Computed values

monoclinic IrBrCl<sub>3</sub> (Cc, no. 9) was studied in r²SCAN+rVV10, where its Ir-site V<sub>zz</sub> equals -13.5 ×10²¹ V/m², its iridium electric field gradient (EFG) asymmetry parameter equals 0.31, its magnitude of the Ir quadrupole coupling constant equals 266 MHz and its maximum iridium nuclear quadrupole resonance (NQR) frequency equals 135 MHz.
Within r²SCAN+rVV10, orthorhombic Ag<sub>3</sub>OsCl<sub>8</sub> (C222, no. 21) is found to have an Os-site V<sub>zz</sub> of -5.98 ×10²¹ V/m², an osmium electric field gradient (EFG) asymmetry parameter of 0.17, a magnitude of the Os quadrupole coupling constant of 124 MHz and a maximum osmium nuclear quadrupole resonance (NQR) frequency of 62.5 MHz.
Pd8Au2Te (Immm) was studied in r²SCAN, where its Au-site V<sub>zz</sub> equals 1.60 ×10²¹ V/m², its gold electric field gradient (EFG) asymmetry parameter equals 0.68, its magnitude of the Au quadrupole coupling constant equals 21.1 MHz and its maximum gold nuclear quadrupole resonance (NQR) frequency equals 11.3 MHz.
orthorhombic BaAuP (Cmcm, no. 63) was studied in r²SCAN+rVV10, where its Au-site V<sub>zz</sub> equals -57.9 ×10²¹ V/m² and its gold electric field gradient (EFG) asymmetry parameter equals 0.18.